Calculated properties

crystal  symmetry  case  functional  result  observed
δ-NNb  -  -  PBE  density of states within about 0.2 eV of the Fermi level 0.493 states/eV per atom; mean Fermi velocity 8.340 10⁵ m/s  -
Ga2S3  Imm2  under an applied pressure of 6 GPa  HSE06@PBE  calculated smallest direct gap 2.598 eV  Ga2S3 (Cc) at ambient pressure: band gap = 3.2 eV